Computed values

HSE06 hybrid DFT predicts that the Si-Ta pair (Si_Hf–Ta_Hf) in HfO2 (hafnium oxide) (Pca21, orthorhombic) (remark: some electrons of Si_Hf–Ta_Hf(-4) may be the host's own; some electrons of Si_Hf–Ta_Hf(-6) may be the host's own; Si_Hf–Ta_Hf(-6) may not be converged; the host may rearrange around Si_Hf–Ta_Hf(-6); the host may rearrange around Si_Hf–Ta_Hf(-4)) has a transition level above valence band (-4/-6) of 5.71 eV and a transition level below conduction band (-4/-6) of 0.37 eV.